DFT results

| Crystal | Symmetry | Functional | Result |
|---|---|---|---|
| tetragonal IrRh<sub>3</sub> | No. 139 | r²SCAN | rhodium 4d density of states at the Fermi energy per eV per rhodium atom 1.11; iridium 5d density of states at the Fermi energy per eV per iridium atom 0.87 |
| orthorhombic Sc<sub>2</sub>LiNaF<sub>8</sub> | No. 65 | r²SCAN | formation energy -3.84 eV per atom |